Simulation summary

We ran r²SCAN on CuHg₂InS₄ (I4̄2m) and found that its average volume per atom is 23.5 A^3/atom.